formula; space group; functional; volume [Å³ per atom]
LaO12P2STa; Cc; r2SCAN; 16
La2NiIr4As3; P-4m2; r2SCAN; 18
Fe4Ni3Pt4; Immm; r2SCAN; 13
Si3Y2; Imm2; r2SCAN; 22
Co2O10P3; P2_1/m; r2SCAN+U; 11
AsLa6Sb5; C2/m; r2SCAN+rVV10; 34
AsMg2Ni3; R-3m; r2SCAN; 13
F6LiNiTl; P4_2nm; r2SCAN+U; 12